formula; case; theory; remark; tilt of the tails from the surface normal [degrees]
H–Si(110) (one H on each surface Si); ordered monolayer of the alkyne C12H5F17 (Si-H* + R-C≡CH → Si-CH=CHR*, R = 1H,1H,2H,2H-perfluorodecyl), packing density 2.39 molecules/nm², 1 per supercell; rev-vdW-DF2; "this kind of calculation missed its lab check; such tilts were far too large"; 54
hydroxylated α-Al2O3(1-102) with 4.1 terminal and 4.1 bridging OH per nm²; ordered monolayer of the aminosilane C14H16F17NSi (O-H* + R-SiMe2(NMe2) → O-SiMe2R* + HNMe2, R = 1H,1H,2H,2H-perfluorodecyl), packing density 2.05 molecules/nm², 1 per supercell; rev-vdW-DF2; "this kind of calculation missed its lab check; such tilts were far too large"; 55
bare monoclinic ZrO2(001); ordered monolayer of the thiol C4H10S (R-SH → RS* + H*, R = butyl, H* on a surface anion), 3.73 molecules per nm², 1 per cell; rev-vdW-DF2; "this kind of calculation missed its lab check; such tilts were far too large"; 41
clean Rh(111) single-crystal surface; ordered monolayer of the phosphonic acid C6H6F9O3P (R-PO(OH)2 → RPO3H* + ½ H2, R = 1H,1H,2H,2H-perfluorohexyl), packing density 2.68 molecules/nm², 1 per supercell; rev-vdW-DF2; "this kind of calculation missed its lab check; such tilts were far too large"; 55